First-principles data

## FeH8Mg2Sr (P-3m1), electron carriers
r2SCAN with spin–orbit coupling results
max. power factor/τ (T = 300 K): 12 ×10¹⁰ W/(m K² s)
max. power factor/τ (T = 600 K): 33 ×10¹⁰ W/(m K² s)
max. power factor/τ (T = 900 K): 55 ×10¹⁰ W/(m K² s)